DFT results

Formula, Space group, Method, Result
Ba3Ag2Zn2, Immm, DFT-r2SCAN, mean Bader basin volume (Ba) 33.5 Å³; mean Bader basin volume (Ag) 39.0 Å³; mean Bader basin volume (Zn) 26.7 Å³
Ta3TeI7, P3m1, r2SCAN+rVV10, mean Bader basin volume (Ta) 16.0 Å³; mean Bader basin volume (Te) 34.4 Å³; mean Bader basin volume (I) 38.6 Å³
cesium silver neptunium selenide (Cs2Ag2NpSe4), C2/m, r2SCAN+rVV10, mean Bader basin volume (Cs) 36.7 Å³; mean Bader basin volume (Ag) 20.3 Å³; mean Bader basin volume (Np) 20.5 Å³; mean Bader basin volume (Se) 32.7 Å³
Sr(ClO4)2·4H2O, P-1, r2SCAN+rVV10, mean Bader basin volume (Sr) 16.4 Å³; mean Bader basin volume (H) 2.0 Å³; mean Bader basin volume (Cl) 5.4 Å³; mean Bader basin volume (O) 16.3 Å³
6H-CaAlSi, -, DFT-r2SCAN, mean Bader basin volume (Ca) 14.7 Å³; mean Bader basin volume (Al) 14.0 Å³; mean Bader basin volume (Si) 38.1 Å³
Zr4NiAg intermetallic, P4/mcc, DFT-r2SCAN, mean Bader basin volume (Zr) 19.4 Å³; mean Bader basin volume (Ni) 18.9 Å³; mean Bader basin volume (Ag) 22.4 Å³
LiHfAl6 intermetallic, P4/mmm, DFT-r2SCAN, mean Bader basin volume (Li) 3.3 Å³; mean Bader basin volume (Hf) 17.1 Å³; mean Bader basin volume (Al) 18.4 Å³
yttrium niobium nitride (Y5NbN6), C2/m, DFT-r2SCAN, mean Bader basin volume (Y) 12.9 Å³; mean Bader basin volume (Nb) 11.8 Å³; mean Bader basin volume (N) 14.7 Å³
LaScAu4Zn2 intermetallic, R-3m, DFT-r2SCAN, mean Bader basin volume (La) 21.6 Å³; mean Bader basin volume (Sc) 10.3 Å³; mean Bader basin volume (Au) 24.8 Å³; mean Bader basin volume (Zn) 14.2 Å³
CaNiPt intermetallic, Imma, DFT-r2SCAN, mean Bader basin volume (Ca) 12.5 Å³; mean Bader basin volume (Ni) 15.0 Å³; mean Bader basin volume (Pt) 22.9 Å³
KYHP3O10, P-1, DFT-r2SCAN, mean Bader basin volume (K) 20.7 Å³; mean Bader basin volume (Y) 12.0 Å³; mean Bader basin volume (H) 1.3 Å³; mean Bader basin volume (P) 2.8 Å³; mean Bader basin volume (O) 16.0 Å³
Ti5Mn4Ru, P4/mmm, DFT-r2SCAN, mean Bader basin volume (Ti) 10.2 Å³; mean Bader basin volume (Mn) 17.0 Å³; mean Bader basin volume (Ru) 19.9 Å³